DFT results

r²SCAN predicts that Na replacing Sn (Na_Sn) in stannite-type Cu2CdSnSe4 (1 in 4) has a substitution energy of 0.67 eV.

r²SCAN predicts that Er substituting for La in rhombohedral LaAlO3 (space group R-3c) (1 in 8) has a substitution energy of 0.19 eV.

r²SCAN predicts that Ag replacing Au (Ag_Au) in Rh3AuZn4 (space group Pmmm) (1 in 4) has a substitution energy of 0.35 eV.

r²SCAN gives Nb replacing Ta (Nb_Ta) (site 1 of 3) in TaMoC2 (space group P3) (1 in 9) a substitution energy of 0.09 eV.

r2SCAN+D3(BJ)+SOC gives Zn substituting for Al in Sc5In2Al (space group Fmmm) (1 in 4) (remark: doubtful: it includes the strain energy of another functional's geometry) a substitution energy of 0.63 eV.

rVV10 predicts that Bi substituting for Pt (site 1 of 2) in TiPt3S8 (space group P-3m1) (1 in 12) has a substitution energy of 1.50 eV.

WC gives Ge replacing Te (Ge_Te) in zinc-blende MgTe (1 in 16) (remark: doubtful: it includes the strain energy of another functional's geometry) a substitution energy of 3.89 eV.

N12 gives Pb substituting for Sn (site 2 of 2) in MgSn4Te5 (space group C2/m) (1 in 12) (remark: doubtful: it includes the strain energy of another functional's geometry) a substitution energy of -0.11 eV.

BEEF-vdW predicts that Na replacing Ca (Na_Ca) (20-fold site) in Ca3Pd2Au7 (space group C2/m) (1 in 9) (remark: doubtful: it includes the strain energy of another functional's geometry) has a substitution energy of 1.38 eV.

GGA-PBEsol gives Sn replacing Al (Sn_Al) (next to 6 Al, 1 Pt and 7 Rh) in Rh5PtAl6 (space group C2/m) (1 in 18) a substitution energy of 1.90 eV.

r2SCAN+D3(BJ) gives O replacing S (O_S) in SiSSe (space group P-1) (1 in 12) a substitution energy of -2.37 eV.

WC gives Ta replacing Re (Ta_Re) in tetragonal Ba2CaReO6 (1 in 4) (remark: doubtful: it includes the strain energy of another functional's geometry) a substitution energy of -4.66 eV.

r²SCAN predicts that Ni replacing Mn (Ni_Mn) in MnFe4B2P (space group Fmmm) (1 in 4) (remark: doubtful) has a substitution energy of 0.33 eV.

GGA-PBEsol predicts that Br replacing S (Br_S) (site 1 of 3) in BaCaGeS4 (space group P2_1/m) (1 in 16) has a substitution energy of 0.52 eV.

optB88-vdW gives Cl replacing Br (Cl_Br) in Ba3InSe4Br (space group Fmmm) (1 in 4) (remark: doubtful: it includes the strain energy of another functional's geometry) a substitution energy of -0.38 eV.

HSE predicts that W replacing Cr (W_Cr) in C11b Cr2Al (1 in 18) has a substitution energy of -0.42 eV.

r2SCAN+D3(BJ)-ATM+SOC predicts that Hg substituting for In in La3Rh2In3 (space group P31m) (1 in 9) (remark: doubtful: it includes the strain energy of another functional's geometry) has a substitution energy of -0.07 eV.

SevenNet-l3i5 (machine-learned potential) gives P substituting for Bi (site 1 of 2) in Sc4AsSbBi2 (space group P2/m) (1 in 8) a substitution energy of -0.66 eV.

PET-MAD-S 1.6 (machine-learned potential) gives Bi replacing Sb (Bi_Sb) in BaSrAgSb (space group F-43m) (1 in 8) a substitution energy of 0.30 eV.

r2SCAN+rVV10 gives Co substituting for In in AgInSe2 (space group R-3m) (1 in 7) a substitution energy of 1.31 eV.

HSE06+D3(BJ) gives La replacing Zr (La_Zr) (next to 6 S) in ordered Hf0.6Zr0.4S1.2Se0.8 (space group P3m1) (1 in 6) (remark: doubtful: it includes the strain energy of another functional's geometry) a substitution energy of 1.05 eV.

r2SCAN+SOC gives Si replacing As (Si_As) in ScZr2As (space group Cmcm) (1 in 6) (remark: doubtful: it includes the strain energy of another functional's geometry) a substitution energy of 1.10 eV.

GGA-PBEsol gives Sn substituting for Ir in La5Ir2O12 (space group C2/m) (1 in 4) a substitution energy of -2.52 eV.

rVV10 predicts that P replacing S (P_S) (next to 1 Cr and 2 Sb) in Sb2CrS6 (space group P-1) (1 in 24) has a substitution energy of 1.39 eV.

LDA predicts that Ta replacing Zr (Ta_Zr) in ZrPd2Cu (space group Pmmn) (1 in 8) (remark: doubtful: it includes the strain energy of another functional's geometry) has a substitution energy of 1.07 eV.

SevenNet-0+D3(BJ) (machine-learned potential) gives Br replacing O (Br_O) (4-fold site) in Sr2PbO4-type Cd2SnO4 (1 in 16) a substitution energy of 2.54 eV.

r²SCAN gives Mn replacing Pb (Mn_Pb) (3-fold site) in tetragonal Pb3O4 (1 in 12) a substitution energy of -0.37 eV.

GGA-PBEsol predicts that Te replacing S (Te_S) in Hf2S (space group P6_3/mmc) (1 in 8) has a substitution energy of 2.79 eV.

PET-MAD-S 1.6 (machine-learned potential) predicts that Al replacing Zn (Al_Zn) in Ca3Ni2Zn2Sb4 (space group P-3m1) (1 in 6) has a substitution energy of -0.07 eV.

GGA-PBEsol predicts that Co replacing Ru (Co_Ru) in Mg2RuPt9 (space group P4/mmm) (1 in 4) (remark: doubtful) has a substitution energy of -0.58 eV.

HSE gives Ca substituting for Sr in BaSrAg2Te2F2 (space group P4mm) (1 in 4) (remark: doubtful: it includes the strain energy of another functional's geometry) a substitution energy of 0.44 eV.

rMS-RPBEl gives Hg replacing In (Hg_In) in InCrO2 (space group R-3m) (1 in 7) (remark: doubtful: it includes the strain energy of another functional's geometry) a substitution energy of 0.66 eV.